Calculated properties

At the binary-encounter-Bethe (BEB) theory on G0W0 levels//ωB97X-D3(BJ) level, gaseous PhSH (name: benzenethiol) (remark: not checked against measurements) shows a total electron-impact ionization cross section at 70 eV of 18.1 Å², a total electron-impact ionization cross section at 100 eV of 17.4 Å², a total electron-impact ionization cross section at 200 eV of 13.5 Å², a total electron-impact ionization cross section at 500 eV of 7.77 Å² and a total electron-impact ionization cross section at 1000 eV of 4.68 Å². At the rev-vdW-DF2//r2SCAN+rVV10 level, a neutral Si atom on Ga's site in GaAs (110) (clean surface, in-plane strain +3.0%) (1.44 nm² cell) (remark: r2SCAN+rVV10 missed its lab check; includes a rearrangement of the surface) shows a segregation energy from the sixth atomic layer to the third atomic layer (negative if favourable) of -0.20 eV. At the r2SCAN+rVV10 level, a neutral N atom on Ge's site in H-covered Ge(001)-2×1 (1.28 nm² cell) (remark: this method missed its lab check; may include the trapping of the dopant's carrier) shows a segregation energy from the ninth atomic layer to the top atomic layer (negative if favourable) of -1.48 eV, a segregation energy from the ninth atomic layer to the third atomic layer (under a dimer row) (negative if favourable) of -0.59 eV, a segregation energy from the ninth atomic layer to the fourth atomic layer (under a dimer row) (negative if favourable) of -0.33 eV, a segregation energy from the ninth atomic layer to the sixth atomic layer (negative if favourable) of -0.03 eV and a segregation energy from the ninth atomic layer to the top atomic layer, with that site's H gone to the gas as ½ H2 (negative if favourable) of -1.20 eV. At the DFT-r2SCAN level, the C_{Si}-C_{Si} complex in 4H-silicon carbide (4H polytype, charge +2, on the Si site with 4 C at 1.88 to 1.89 Å) (remark: such values missed their lab check) shows an initial-state C 1s binding-energy shift from the perfect crystal (one atom 1.5 Å from the defect's centre) of 3.34 eV, an initial-state C 1s binding-energy shift from the perfect crystal (mean over 2 atoms 1.7 Å from the defect's centre) of 4.53 eV, an initial-state C 1s binding-energy shift from the perfect crystal (one atom 2.1 Å from the defect's centre, the lower in value of 2 sorts there) of 1.95 eV, an initial-state C 1s binding-energy shift from the perfect crystal (one atom 2.1 Å from the defect's centre, the higher in value of 2 sorts there) of 2.03 eV, an initial-state C 1s binding-energy shift from the perfect crystal (one atom 2.4 Å from the defect's centre, the lower in value of 2 sorts there) of 1.60 eV and an initial-state C 1s binding-energy shift from the perfect crystal (one atom 2.4 Å from the defect's centre, the higher in value of 2 sorts there) of 1.70 eV. At the r2SCAN on HSE06 geometries level, the point defect Ni_{La} in A-lanthanum oxide (charge -2, spin 1/2, about C1 symmetry, nucleus: O with 1 Ni at 1.94 Å and 3 La at 2.37 to 2.43 Å, 1.94 Å from the atom with the most spin, mean of 2 alike) (remark: in a test radical the isotropic part was over 25% off the all-electron value) shows an isotropic ¹⁷O hyperfine coupling a of -4.23 MHz and an axial ¹⁷O hyperfine coupling b (A∥ = a + 2b) of -3.64 MHz. According to r2SCAN+rVV10, the clean Ru(10-10) surface after uptake of 17.4 N atoms/nm² (0.92 nm² cell) (remark: a rebuilt layer, which a real surface needn't reach; r2SCAN+rVV10's magnetism here may be an artefact; this method missed its lab check on level shifts) has a work function of 5.40 eV and a change in work function from the unmodified surface of 0.54 eV. According to G0W0@ωB97X-D3(BJ)//ωB97X-D3(BJ), gaseous n-C4F9 (name: nonafluorobutyl radical) (remark: not checked against measurements) has a binding energy of occupied level 13 (counted from the highest, with levels of like energy grouped) of 19.8 eV, a binding energy of occupied level 14 (counted from the highest, with levels of like energy grouped) of 20.4 eV, a binding energy of occupied level 15 (counted from the highest, with levels of like energy grouped) of 20.8 eV, a binding energy of occupied level 16 (counted from the highest, with levels of like energy grouped) of 21.5 eV, a binding energy of occupied level 17 (counted from the highest, with levels of like energy grouped) of 21.7 eV and a binding energy of occupied level 18 (counted from the highest, with levels of like energy grouped) of 22.9 eV. According to binary-encounter-Bethe (BEB) theory on G0W0 levels//ωB97X-D3(BJ), gaseous Sn(vinyl) (name: vinyltin) (remark: this method missed its lab check) has a peak total electron-impact ionization cross section of 10.5 Å². At the r2SCAN+rVV10 level, P42/nmc tetragonal ZrO2 containing 12.5% cerium on the metal sites (clamped to the polar phase's (001) plane at 0% biaxial strain, in its own lowest orientation, one quasi-random Zr28Ce4O64 cell) (remark: this method missed its lab check) shows an energy relative to the polar Pca21 film of 13.4 meV per formula unit. At the HISS level, the nitrogen-vacancy–hydrogen complex near the interface of SiO2-capped polar GaN (5.9 Å into the GaN from interface 2, the N face, (000-1), of GaN against SiO2) (remark: one site in one model; a metastable level in HSE06; the same calculation in HSE06 missed its lab check) shows a transition level above valence band of GaN (+1/0) of 2.38 eV. According to DFT-HSE06, the point defect H_{i} in zinc-blende gallium phosphide (F-43m) (net spin 0 μB at charge +1 and 1 μB at charge 0, in a metastable form at charge 0) (remark: one charge is never the lowest (negative U); such energies were too low in their lab check) has a vertical emission energy if radiative (electron capture at charge +1) of 0.33 eV, a vertical photoionization energy (electron release from charge 0) of 0.86 eV, a vertical emission energy if radiative (hole capture at charge 0) of 1.39 eV and a vertical photoionization energy (hole release from charge +1) of 1.93 eV. At the harmonic transition-state theory on r2SCAN+rVV10//rev-vdW-DF2 level, the step TiCl* + H* → Ti* + HCl* on the Si/Ti-terminated Ti5Si3(0001) surface (remark: the same calculation in rev-vdW-DF2 missed its lab check on barriers; run without spin, with rev-vdW-DF2's change with spin added; the program warned about an electronic state; the path's real top is probably higher; probably too high; only an estimate, as no saddle converged) shows a log10 of the forward rate constant in s⁻¹ (200 °C, per site at unit coverages) of -24.1, a log10 of the forward rate constant in s⁻¹ (300 °C, per site at unit coverages) of -17.2, a log10 of the forward rate constant in s⁻¹ (400 °C, per site at unit coverages) of -12.4 and a log10 of the backward rate constant in s⁻¹ (300 °C, per site at unit coverages) of 12.4. According to DFT-HSE06, the point defect Ru_{Al} in wurtzite aluminum nitride (P6_3mc) (charge -2, spin 3/2, about C3v symmetry, nucleus: Al with 4 N at 1.81 to 1.92 Å, 3.1 Å from the atom with the most spin, mean of 6 alike) (remark: the isotropic part lacks core polarization) has a principal ²⁷Al hyperfine value (smallest in size) of 0.32 MHz, a principal ²⁷Al hyperfine value (middle in size) of -1.25 MHz and a principal ²⁷Al hyperfine value (largest in size) of -1.62 MHz. At the r2SCAN+rVV10 level, the band of the O-H stretch of weakly hydrogen-bonded OH bonded to Si (the higher in wavenumber of 2 such; 2 modes per cell) at the reacting site after the step O-Ru(C5H5)* + HCOOH → O-Ru(O2CH)* + CpH (earlier: RuCp2 binds at O-H and loses Cp as CpH) on hydroxylated α-cristobalite SiO2(101) (single silanols, 4.9 OH/nm²) (1.6 nm² cell) (remark: the product may have lower forms) shows a mean length of the stretching bonds of 0.965 Å, a Cartesian force constant between the bond's two atoms (along the bond) of 48.3 eV/Å² and a hydrogen-bond length from H to O of 2.49 Å. According to DFT-r2SCAN, lattice diffusion of F in W (remark: this method missed its lab check) has an activation energy including any defect formation of 0.96 eV. At the r2SCAN-D4//ωB97X-D3(BJ) level, the reactant complex of the gas-phase abstraction ReF6 + SiCl3 → ReF5 + SiCl3F (triplet) (remark: not checked against measurements; strong spin-orbit coupling is left out) shows an enthalpy at 298 K relative to the separated reactants of -12.2 kJ/mol. According to HSE06 ΔSCF on r2SCAN+rVV10 geometries, a surface Zn atom (bonded to 3 O, and to C of the adsorbate; 1.0 Å below the adsorbate-free surface's top heavy atom) beside reacted AlMe3 (split into C2H6Al (on O) and CH3 (on Zn)) on hydroxylated wurtzite ZnO(0001), with 5.6 bridging OH per nm² (coverage 0.92 per nm²) (remark: its lab check passed, but had no case like this; the slab has an unscreened polarization field; the slab's own field lowers the top's lines by roughly 0.2 eV against the substrate's; its calibration, in a metal, may not carry over; other products may be lower) has a core-level Zn 2p3/2 binding energy (from the vacuum level of the adsorbate-free surface, calibrated to one measured line) of 1023.72 eV. According to PBEsol on HSE06 geometries, the W_{Hf}-Sn_{Hf} complex in m-hafnium oxide (charge +1, spin 1/2, about C1 symmetry, nucleus: Hf with 7 O at 2.03 to 2.23 Å, 3.43 Å from the atom with the most spin) has a net spin on the atom (in its Voronoi cell) of 0.008 electrons. At the optB88-vdW on rev-vdW-DF2 geometries level, an ordered monolayer of the thiol C11H24OS (R-SH → RS* + ½ H2, R = 11-hydroxyundecyl) on bare Au(111) surface (4.58 molecules per nm², 1 per cell) (remark: not checked against measurements; without the metal adatoms that real thiolates bind; without the herringbone reconstruction) shows a reaction energy per molecule (from the uncoated surface and the gas, negative if favourable) of -1.87 eV. According to DFT-r2SCAN, an O atom (bonded to 2 In, 1 Ga and 1 Zn; 3.60 Å from the defect) at an O vacancy (charge +2; the missing O was bonded to 1 In and 2 Ga; nearest metals Ga at 2.1 Å, Ga at 2.2 Å, In at 2.8 Å, In at 3.4 Å and In at 3.5 Å) in amorphous In-Ga-Zn oxide (In:Ga:Zn = 3:1:1) (remark: such values missed their lab check; a learned potential made the glass) has a quadrupole coupling C_Q of ¹⁷O of 3.74 MHz and a field-gradient asymmetry η of 0.43. At the binary-encounter-Bethe (BEB) theory on Hartree-Fock orbitals with an ωB97M-V threshold level, gaseous SnCl3(NC4H8) (name: trichloro(pyrrolidino)tin) (remark: this method missed its lab check) shows a peak total electron-impact ionization cross section of 23.4 Å². According to DFT-r2SCAN, an In atom (bonded to 5 O at 2.07 to 2.27 Å) in amorphous oxide of In and Ga in the atomic ratio 1:2 (defect-free, quenched sample 7) (remark: such values missed their lab check, which had only other elements; a learned potential made the glass) has a quadrupole coupling C_Q of ¹¹⁵In of 302 MHz and a field-gradient asymmetry η of 0.28. According to HSE06 on r2SCAN geometries, an O atom (bonded to 4 In; 3.02 Å from the defect) at an O vacancy (charge 0; the missing O was bonded to 3 In and 1 Ga; nearest metals In at 2.0 Å, In at 2.1 Å, In at 2.1 Å, Ga at 2.3 Å and Ga at 4.0 Å) in amorphous oxide of In and Ga in the atomic ratio 2:1 (remark: such values missed their lab check; a learned potential made the glass; it may ionize in a larger cell) has a quadrupole coupling C_Q of ¹⁷O of -1.26 MHz. At the DFT-PBEsol level, polar orthorhombic (Pca21) HfO2 with Sr on 6.25% of the cation sites and Ta on 12.5% of the cation sites (stress-free, one quasi-random Hf26Ta4Sr2O64 cell, uniform polarization reversal with oxygen crossing the cation planes, through Pbcm) (remark: not checked against measurements) shows a switching barrier of 148.2 meV per formula unit, an energy of the reversed state relative to the start, with the dopants left in place of -0.6 meV per formula unit and a spontaneous polarization (half the charge switched along c) of 72.3 μC/cm². At the harmonic transition-state theory on rev-vdW-DF2 level, the reaction Ir(EtCp)(cod)* → Ir(cyclo[C(CHCH3)CHCHCHCH])(cod)* + H* on Ir(111) (cod: 1,5-cyclooctadiene) (remark: this method missed its lab check on barriers; an adsorbate's ring lies on the surface, and has nearly left its metal) shows a log10 of the backward rate constant in s⁻¹ (300 °C, per site at unit coverages) of -15.6. According to HSE06 ΔSCF on r2SCAN+rVV10 geometries, an F atom (bonded to Si of the surface; 1.4 Å below the adsorbate-free surface's top heavy atom) of reacted SF4 (split into F2S (with no bond to the surface) and 2 × F (on Si)) on Si(100)-(2×1):Cl with Cl–Si–Si–Cl dimers (coverage 0.85 per nm²) (remark: not checked against measurements; other products may be lower) has a core-level F 1s binding-energy shift (relative to F bonded to S in gaseous SF4, a mean over 4 such atoms) of -2.40 eV. According to PW6B95-D3(BJ)//ωB97X-D3(BJ), the gas-phase reaction Ru(dmbd)(CO)2 + SiH3NHSiH3 → RuH(N(SiH3)2)(dmbd)(CO)2 (second reactant: a molecular model of an imide bridge; surface modeled: silicon nitride; dmbd: 2,3-dimethylbutadiene) (remark: not checked against measurements; the new group bends back onto the metal, which a surface may not allow; an atom bridges the metal and another atom in the product) has a reaction enthalpy at 298 K of -17.2 kJ/mol. At the harmonic transition-state theory on r2SCAN+rVV10//rev-vdW-DF2 level, CH2CHCH2* dissociation to CH2CHCH* + H* at the (111) surface of platinum (remark: the same calculation in rev-vdW-DF2 missed its lab check on barriers) shows a log10 of the forward rate constant in s⁻¹ (200 °C) of 6.2, a log10 of the forward rate constant in s⁻¹ (300 °C) of 7.4, a log10 of the forward rate constant in s⁻¹ (400 °C) of 8.3 and a log10 of the backward rate constant in s⁻¹ (300 °C, per site at unit coverages) of 6.3. At the optB88-vdW//rev-vdW-DF2 level, MoCp2Cl2 adsorbed on Mo(110) precovered with 9.1 CO per nm² (1.75 nm² cell) (remark: the same calculation in rev-vdW-DF2 missed its lab check on clean surfaces; an adsorbed state may be short-lived) shows an adsorption energy (negative if bound) of -2.24 eV. According to RPBE//rev-vdW-DF2, SiHCl3 adsorbed on Si-terminated TaSi2(10-12) precovered with 7.9 Br per nm² (1.53 nm² cell) (remark: the same calculation in rev-vdW-DF2 missed its lab check on clean surfaces; the surface itself rearranges; the layer has a lower arrangement that the search missed; may include a further rebuilding of the surface) has an adsorption energy (negative if bound) of 0.18 eV. At the r2SCAN+rVV10 with HSE06 band edges level, Pt on Cd's site in wurtzite CdS (P63mc) (remark: such peaks were too low in GaN) shows an emission peak if radiative (electron capture at charge +1) of 0.99 eV. According to DFT-r2SCAN, Zr diffusion in bulk Rh (remark: this method missed its lab check) has an energy of the substitutional Zr above the most stable state of Zr there of 0.00 eV and an energy of the pair of substitutional Zr and a vacancy on Rh sites above the most stable state of Zr there of 1.65 eV.